When a Ga dangling bond (backed by three N) with added F (charge 0; at the interface at the metal face (0001) of Al0.25Ga0.75N; nearest its centre are F at 1.6 Å, Ga at 1.6 Å and O at 1.8 Å) in a stack of Al0.25Ga0.75N with SiO2 films on its polar faces is calculated with PBEsol on HSE06 geometries (remark: atoms' shifts narrowly missed their lab check; one small model of the interface; the passivant doesn't stay bonded at the defect; the defect has rebonded away from its first site), the initial-state contribution to the defect-induced Ga 2p binding-energy shift of an atom 2.9 Å from the defect's center is -0.11 eV, the initial-state contribution to the defect-induced N 1s binding-energy shift of an atom 2.9 Å from the defect's center is -0.47 eV, the initial-state contribution to the defect-induced N 1s binding-energy shift of an atom 3.4 Å from the defect's center is 0.26 eV, the initial-state contribution to the defect-induced O 1s binding-energy shift of an atom 3.5 Å from the defect's center is -0.09 eV, the initial-state contribution to the defect-induced Ga 2p binding-energy shift of an atom 3.6 Å from the defect's center is -0.21 eV and the initial-state contribution to the defect-induced N 1s binding-energy shift of an atom 3.6 Å from the defect's center is -0.36 eV.
When an N vacancy (charge +1; 1.6 Å into the Al0.25Ga0.75N from the interface at the N face (000-1) of GaN; nearest its centre are Ga at 2.0 Å, Ga at 2.0 Å and Ga at 2.0 Å) in a stack of fully strained Al0.25Ga0.75N epilayer on GaN(0001) is calculated with PBEsol on HSE06 geometries (remark: atoms' shifts narrowly missed their lab check; one small model of the interface; the alloy is an ordered stand-in), the mean initial-state Ga 2p core-level shift (CLS) in binding energy due to the defect for 3 atoms at 2.0 Å from its centre is 0.89 eV, the initial-state contribution to the defect-induced Al 2p binding-energy shift of an atom 2.0 Å from the defect's center is 1.07 eV, the mean initial-state N 1s core-level shift (CLS) in binding energy due to the defect for 5 atoms at 3.1 Å from its centre is 0.49 eV, the defect-induced N 1s BE shift without final-state effects (mean of 5 atoms 3.2 Å from the defect center, lower signed value of the 2 site types there) is 0.47 eV, the initial-state contribution to the defect-induced N 1s binding-energy shift ΔEB of an individual atom 3.2 Å from the defect center (algebraically higher of 2 distinct shifts at that distance) is 0.56 eV and the initial-state contribution to the defect-induced Ga 2p binding-energy shift of an atom 3.2 Å from the defect's center is 0.37 eV.